formula, symmetry, system, theory, remark, result
gaseous Rh(MeCp)2, -, name: bis(methylcyclopentadienyl)rhodium, ωB97M-V//ωB97X-D3(BJ), -, C 2p share of the orbital emptied by vertical ionization 53 %; Rh 4d share of the orbital emptied by vertical ionization 46 %; root-mean-square radius of the orbital emptied by vertical ionization 2.0 Å
PF adsorbed on the Ru (0001) facet, -, -, optB88-vdW//rev-vdW-DF2, the same calculation in rev-vdW-DF2 missed its lab check, "formation energy (against HF(g), PH3(g) and H2(g)) -2.62 eV"
Si(001)-(2×1) surface terminated with hydrogen except at the reaction site, -, "band of the umbrella of GeH3 bonded to Ge (one mode per cell) at the reacting site after the step GeH4(g) → GeH3* + H* (at the two atoms of one dimer (bare Si and bare Ge)), 2.4 nm² supercell", r2SCAN+rVV10, "not checked against measurements; this method's intensities are noisy on Si and Ge, and weak ones by twofold or more; the product may have lower forms", "infrared intensity (per cell, field normal to the surface) 100 km/mol"
C on Si's site with added H near the interface of SiO2 on the polar faces of 4H-SiC, -, "3.2 Å into the 4H-SiC from interface 1, the Si face, (0001), of 4H-SiC against SiO2", DFT-HSE06, one site in one model; not checked against measurements, binding energy (positive if bound) relative to a free H atom (charge -1 before and after) 3.29 eV; binding energy (positive if bound) relative to a free H atom (Fermi level at the CBM of 4H-SiC) 3.02 eV
RuF4 adspecies on the Al termination of RuAl(100), -, -, detailed balance with unit sticking on RPBE//rev-vdW-DF2, the same calculation in rev-vdW-DF2 missed its lab check on binding energies, log10 of the desorption rate constant in s⁻¹ (200 °C) -56.2; log10 of the desorption rate constant in s⁻¹ (300 °C) -43.1; log10 of the desorption rate constant in s⁻¹ (400 °C) -34.0
gas-phase ligand exchange between NbCl5 and Si2H6 to form NbHCl4 and SiH3SiH2Cl, -, -, PBE0-D3(BJ)//ωB97X-D3(BJ), not checked against measurements, reaction enthalpy at 298 K 17.4 kJ/mol
α-quartz SiO2, P3221, "As on Si's site next to interstitial O, charge 0, spin 1/2, about C1 symmetry", DD-PBE0 on HSE06 geometries, -, net spin on all the As atoms -0.02 electrons; net spin on all the O atoms 1.03 electrons; net spin on all the Si atoms 0.00 electrons
α-Al2O3, -, -, rev-vdW-DF2, -, energy of a Pna21 structure above this one 0.022 eV/atom; energy of a C2/m structure above this one 0.020 eV/atom
cubic LuAl3, "Pm-3m, #221", Al-on-Lu antisite defect (Al_Lu), r2SCAN + dilute-defect thermodynamics with r2SCAN vibrations, not checked against measurements, log10 of the equilibrium concentration per lattice site at 400 °C (stoichiometric crystal) -12.4; log10 of the equilibrium concentration per lattice site at 400 °C (0.2 at.% excess Al) -2.9; log10 of the equilibrium concentration per lattice site at 400 °C (0.2 at.% excess Lu) -24.4
Rh2Si, Pnma, Cl on Si's site, DFT-r2SCAN, not checked against measurements, "formation energy relative to that of Cl's most stable site (extreme Rh-rich limit, where a native defect costs no energy) 0.00 eV; formation energy relative to that of Cl's most stable site (extreme Si-rich limit, where a native defect costs no energy) 1.88 eV; formation energy relative to that of Cl's most stable site (chemical potentials midway between their two extremes) 0.00 eV"
gas-phase reaction Ru(C6H6)(C4H6) → Ru(C4H6) + C6H6, -, C4H6: butadiene, ωB97M-V//PBE0-D3(BJ), "not checked against measurements; unsure, as CCSD(T) disagrees", bond dissociation enthalpy at 298 K 293.9 kJ/mol; Gibbs energy of reaction at 298 K and 1 bar 242 kJ/mol; Gibbs energy of reaction at 500 K and 1 bar 206 kJ/mol; Gibbs energy of reaction at 700 K and 1 bar 171 kJ/mol
180° domain wall on the (100) plane in tetragonal PbTiO3, -, at -1% biaxial strain perpendicular to the polar axis, HSE06 on r2SCAN+rVV10 geometries, not checked against measurements, wall energy 294.7 mJ/m²
GaN (P63mc) with Ge on 2.78% of the Ga sites (1.2×10²¹ cm⁻³), -, "periodic array of neutral dopants, at the undoped r2SCAN lattice, no spin-orbit coupling", HSE06 on r2SCAN geometries, this method missed its lab check, computed change in the band gap on doping (between the host-like band edges) -0.173 eV
gaseous OCH2CF3, -, "name: 2,2,2-trifluoroethoxyl radical", B2GP-PLYP-D3(BJ)//ωB97X-D3(BJ), -, adiabatic electron affinity 2.49 eV
the first intermediate in the aqueous cleavage of the Si-N bond of Si(NH2)3-N(SiH3)2 (a cluster model of silicon nitride) by HF with H3O⁺, -, "3 further explicit waters, etchant at 1 mol/L, its parts already together, associative path; at this point: adduct", B3LYP-D4/C-PCM, -, Si-N distance (bond to the leaving group) 1.731 Å; Si-O distance (new bond) 1.868 Å; angle between the new bond and the bond to the leaving group 94 degrees
ionizing collision of an electron with a free HNO molecule producing NO + H⁺ + 2e, -, -, ωB97M-V//ωB97X-D3(BJ), not checked against measurements, thermochemical threshold energy at 0 K 15.44 eV